Simulation summary

Within PBEsol on r²SCAN geometries, an extra Sn atom in phosphosilicate glass with one P to eight Si (charge state q = +2, electron chemical potential at midgap, average over the cells' most stable sites) (remark: not checked against measurements; the glass is a bond-switching model) is found to have a formation energy in the Sn-rich limit (bulk Sn reference) of 2.17 eV and a solution energy referenced to the isolated Sn atom of -1.40 eV.
The point defect Fe_Al in TiAlN2 (I41/amd) (atomically ordered alloy) was studied in PBEsol on r²SCAN geometries (remark: not checked against measurements), where its defect formation energy of dissolved Fe, chemical potentials fixed by bulk Fe and bulk Al equals 2.15 eV.
Within r²SCAN+rVV10 on rescaled r²SCAN geometries, one Cl atom captured by the W monovacancy in tungsten silicide (WSi2) (I4/mmm) (relative to the defect-free crystal, Cl adjacent to 5 Si, HCl as Cl source and H2 as by-product, pure W as reservoir for the removed W) (remark: not checked against measurements; vacancy energies converge slowly with the cell's size in this crystal) is found to have an energy of solution ΔE_sol (ZPE not included) of 6.86 eV and a solution energy E_sol with r²SCAN ZPE of 6.87 eV.
The point defect Sc_Ti in dititanium nitride (Ti2N) (P42/mnm) (chemical-potential range limited by precipitation of the pure elements or by vacancies forming spontaneously, without other compounds as competing phases) was studied in r²SCAN (remark: not checked against measurements), where its defect formation energy of dissolved Sc, Ti-rich chemical potentials, bulk Sc reference equals 0.45 eV and its defect formation energy of dissolved Sc, N-rich chemical potentials, bulk Sc reference equals -1.75 eV.